Calculated properties

## Se5S (C2)
PBE+D3(BJ) results
mean distance from Se to its 2 nearest neighbours: 2.406 Å
mean distance from S to its 2 nearest neighbours: 2.270 Å